DFT results

Ni(100) surface carrying 16.7 adsorbed sulfur atoms per nm², with no termination before adsorption, reaction S(g) → S(surface), 0.96 nm² slab cell
functional: r2SCAN+rVV10
remark: this method missed its lab check; a rebuilt layer, which a real surface needn't reach; its electronic state is in doubt
mean reaction energy (from zero up to this coverage): -4.77 eV

rearranged form of amorphous Si3N4 with F and NH, after replacing 1.7 N per nm² by 3 F each, reaction N(surface) + 3 HF(g) → 3 F(surface) + NH3(g), 1.16 nm² cell
functional: r2SCAN+rVV10
remark: not checked against measurements; a rebuilt layer, which a real surface needn't reach; its edge-sharing tetrahedra may be unusually reactive; one patch of a glass that a learned potential made
mean reaction energy (from zero up to this coverage): -4.38 eV
mean reaction energy (from 0.9 per nm² up to this coverage): -3.98 eV

Ru(0001) surface carrying 1.3 adsorbed oxygen atoms per nm², with no termination before adsorption, reaction H2O(g) → O(surface) + H2(g), 0.76 nm² slab cell
functional: rev-vdW-DF2//r2SCAN+rVV10
remark: r2SCAN+rVV10 missed its lab check
mean reaction energy (from zero up to this coverage): -0.69 eV

initially bare NiAl(110), after adsorbing 1.1 Cl per nm², reaction HCl(g) → Cl(surface) + 1/2 H2(g), 0.92 nm² cell
functional: rev-vdW-DF2//r2SCAN+rVV10
remark: r2SCAN+rVV10 missed its lab check
mean reaction energy (from zero up to this coverage): -0.99 eV

(0001) face of α-quartz SiO2 with 9.7 geminal silanols per nm², after 0.7 OH per nm² were substituted by F, reaction OH(surface) + 1/2 F2(g) → F(surface) + 1/2 O2(g) + 1/2 H2(g), 1.44 nm² slab cell
functional: RPBE//r2SCAN+rVV10
remark: not checked against measurements
mean reaction energy (from zero up to this coverage): -0.53 eV

Si0.5Ge0.5(100)-(2×1):H surface (one H on each dimer atom) with 13.1 O per nm² then adsorbed, reaction O(g) → O(surface), 1.23 nm² slab cell
functional: RPBE//r2SCAN+rVV10
remark: r2SCAN+rVV10 missed its lab check on metals; a rebuilt layer, which a real surface needn't reach; one random arrangement of the alloy
mean reaction energy (from zero up to this coverage): -6.19 eV

HF-covered hydroxylated monoclinic HfO2(-111) (terminal OH 2.3 nm⁻², bridging OH 2.3 nm⁻², HF 4.6 nm⁻²), reaction HF(g) → HF(surface, split or whole), 1.31 nm² slab cell
functional: RPA@PBEsol//r2SCAN+rVV10
remark: not checked against measurements; a rebuilt layer, which a real surface needn't reach
mean reaction energy (from zero up to this coverage): -1.63 eV

Mo(100) surface carrying 15.2 adsorbed chlorine atoms per nm², with no termination before adsorption, reaction Cl(g) → Cl(surface), 0.79 nm² slab cell
functional: RPBE//r2SCAN+rVV10
remark: r2SCAN+rVV10 missed its lab check; a rebuilt layer, which a real surface needn't reach; r2SCAN+rVV10's magnetism here may be an artefact
mean reaction energy (from zero up to this coverage): -3.01 eV

initially clean InP(110) after adsorption of 16.3 H atoms per nm², reaction H(g) → H(surface), 1.47 nm² slab cell
functional: rev-vdW-DF2//r2SCAN+rVV10
remark: r2SCAN+rVV10 missed its lab check on metals; a rebuilt layer, which a real surface needn't reach
mean reaction energy (from zero up to this coverage): -2.40 eV

hydroxylated MgO(111), with 13.1 bridging OH per nm², after replacing 3.3 OH per nm² by Cl, reaction OH(surface) + 1/2 Cl2(g) → Cl(surface) + 1/2 O2(g) + 1/2 H2(g), 0.92 nm² cell
functional: r2SCAN+rVV10
remark: not checked against measurements
mean reaction energy (from zero up to this coverage): 1.31 eV

Cu(110) surface carrying 22.3 adsorbed oxygen atoms per nm², with no termination before adsorption, reaction O(g) → O(surface), 0.72 nm² slab cell
functional: RPBE//r2SCAN+rVV10
remark: r2SCAN+rVV10 missed its lab check; a rebuilt layer, which a real surface needn't reach; r2SCAN+rVV10's magnetism here may be an artefact
mean reaction energy (from zero up to this coverage): -3.85 eV

Al(100) surface carrying 18.9 adsorbed oxygen atoms per nm², with no termination before adsorption, reaction H2O(g) → O(surface) + H2(g), 1.27 nm² slab cell
functional: RPBE//r2SCAN+rVV10
remark: r2SCAN+rVV10 missed its lab check; a rebuilt layer, which a real surface needn't reach
mean reaction energy (from zero up to this coverage): -1.98 eV